When gaseous GeH2(iBu)⁻ (singlet, anion of: dihydrido(isobutyl)germanium) is calculated with ωB97X-D3(BJ), the r(Ge-H) (center to ligand) is 1.613 Å, the r(Ge-C) (center to ligand) is 2.050 Å, the smallest carbon–germanium–hydrogen angle is 96 degrees, the widest angle at germanium between Ge–C and Ge–H bonds is 98 degrees and the angle subtended at Ge by two H atoms is 94 degrees.
We ran ωB97X-D3(BJ) on gaseous GeH3Cl (name: chlorogermane) and found that its r(Ge-H) (center to ligand) is 1.528 Å, its Ge–Cl distance is 2.152 Å, its angle Cl-Ge-H is 107 degrees and its angle subtended at Ge by two H atoms is 112 degrees.
When the second transition state in the aqueous cleavage of the Ge-H bond of GeH2(GeH3)-H (a cluster model of germanium) by OH⁻ (3 further explicit waters, etchant at 1 mol/L, direct path with no adduct; at this point: H transfer) is calculated with B3LYP-D4/C-PCM, the Ge–H distance to the leaving group is 3.341 Å and the absolute value of the imaginary frequency is 1285 cm^-1.
When the transition state in the aqueous cleavage of the Ge-H bond of GeH3-H by HF (3 further explicit waters, etchant at 1 mol/L, direct path with no adduct; at this point: Ge-F forms, Ge-H breaks and 4 H transfers) is calculated with B3LYP-D4/C-PCM, the Ge–H distance to the leaving group is 1.794 Å, the absolute value of the imaginary frequency is 1112 cm^-1, the Ge···F distance for the bond being formed is 2.028 Å and the forming bond–leaving group bond angle is 176 degrees.
We ran ωB97X-D3(BJ) on gaseous GeH2Cl⁻ (singlet, anion of: chlorogermyl radical) and found that its r(Ge-H) (center to ligand) is 1.606 Å, its Ge–Cl distance is 2.353 Å, its angle Cl-Ge-H is 94 degrees and its angle subtended at Ge by two H atoms is 93 degrees.
When the intermediate in the aqueous cleavage of the Ge-H bond of Ge(SiH3)2(OH)-H (a cluster model of SiGe) by F⁻ (3 further explicit waters, etchant at 1 mol/L, associative path; at this point: adduct) is calculated with B3LYP-D4/C-PCM, the Ge–H distance to the leaving group is 1.536 Å, the Ge-F bond length (entering group) is 2.353 Å and the angle θ between the newly formed bond and the bond to the leaving group (LG) is 82 degrees.
We ran B3LYP-D4/C-PCM on the intermediate in the aqueous oxidation of the Ge-H bond of Ge(GeH3)2F-H (a cluster model of germanium) by HO2⁻ (3 further explicit waters, etchant at 1 mol/L, multistep oxidation; at this point: adduct) and found that its Ge–H distance to the leaving group is 1.542 Å, its Ge-O bond length (entering group) is 2.023 Å and its angle θ between the newly formed bond and the bond to the leaving group (LG) is 85 degrees.
When the transition state in the aqueous cleavage of the Ge-H bond of GeH(GeH3)2-H (a cluster model of germanium) by water (1 further explicit water, in pure water, direct path with no adduct; at this point: Ge-O forms, Ge-H breaks and H transfer) is calculated with B3LYP-D4/C-PCM, the Ge–H distance to the leaving group is 2.229 Å, the absolute value of the imaginary frequency is 528 cm^-1, the Ge···O distance for the bond being formed is 2.011 Å and the forming bond–leaving group bond angle is 64 degrees.
We ran B3LYP-D4/C-PCM on the third transition state in the aqueous cleavage of the Ge-H bond of GeH(SiH3)F-H (a cluster model of SiGe) by OH⁻ (3 further explicit waters, etchant at 1 mol/L, associative path; at this point: H transfer) and found that its Ge–H distance to the leaving group is 3.344 Å and its absolute value of the imaginary frequency is 1044 cm^-1.
When the first transition state in the aqueous cleavage of the Ge-H bond of GeH(SiH3)F-H (a cluster model of SiGe) by HF (3 further explicit waters, etchant at 1 mol/L, associative path; at this point: Ge-F forms and 2 H transfers) is calculated with B3LYP-D4/C-PCM, the Ge–H distance to the leaving group is 1.535 Å, the absolute value of the imaginary frequency is 476 cm^-1, the Ge···F distance for the bond being formed is 2.240 Å and the forming bond–leaving group bond angle is 84 degrees.
When gaseous GeH2Br2 is calculated with PBE0-D3(BJ), the d(Ge-H), centre to ligand is 1.520 Å, the d(Ge-Br), centre to ligand is 2.291 Å, the intrinsic atomic orbital charge on the central Ge is 0.63 e and the Bader partial charge on the Ge centre is 1.52 e.
We ran ωB97X-D3(BJ) on gaseous GeHEt (name: ethylhydridogermanium) and found that its r(Ge-H) (center to ligand) is 1.593 Å, its r(Ge-C) (center to ligand) is 1.985 Å and its angle C-Ge-H is 94 degrees.
When the second transition state in the aqueous oxidation of the Ge-H bond of Ge(SiH3)2(OH)-H (a cluster model of SiGe) by HO2⁻ (3 further explicit waters, etchant at 1 mol/L, multistep oxidation; at this point: H-O forms, Ge-H breaks and O-O breaks) is calculated with B3LYP-D4/C-PCM, the Ge–H distance to the leaving group is 1.656 Å and the absolute value of the imaginary frequency is 861 cm^-1.
When the intermediate in the aqueous oxidation of the Ge-H bond of Ge(GeH3)2F-H (a cluster model of germanium) by H2O2 (3 further explicit waters, etchant at 1 mol/L, multistep oxidation; at this point: adduct) is calculated with B3LYP-D4/C-PCM, the Ge–H distance to the leaving group is 1.542 Å, the Ge-O bond length (entering group) is 2.023 Å and the angle θ between the newly formed bond and the bond to the leaving group (LG) is 84 degrees.
When gaseous Ge2H6 (name: digermane) is calculated with ωB97X-D3(BJ), the r(Ge-H) (center to ligand) is 1.534 Å, the Ge–Ge distance is 2.403 Å, the Ge-Ge-H angle (at the central atom) is 110 degrees and the H-Ge-H angle (at the central atom) is 109 degrees.
When gaseous GeH3⁻ (singlet, anion of: germyl radical) is calculated with ωB97X-D3(BJ), the r(Ge-H) (center to ligand) is 1.608 Å and the angle subtended at Ge by two H atoms is 94 degrees.